DFT results

Compound; System; Functional; Remark; Calculated mean energy of the minority-spin Re d level in the gap (above the valence band edge) [eV]; Calculated bottom of the minority-spin Re d level in the gap (above the valence band edge) [eV]; Calculated top of the minority-spin Re d level in the gap (above the valence band edge) [eV]; Filling of the minority-spin Re d level in the gap [%]; Share on Re of the minority-spin Re d level in the gap [%]
C2/m β-Ga2O3 with 8.33% Re-for-Ga substitution (3.2×10²¹ dopants per cm³); neutral dopant in a periodic supercell, site coordinated by 6 O, undoped r2SCAN lattice parameters, without SOC; TASK on r2SCAN geometries; not checked against measurements; 4.28; 4.11; 4.39; 99; 84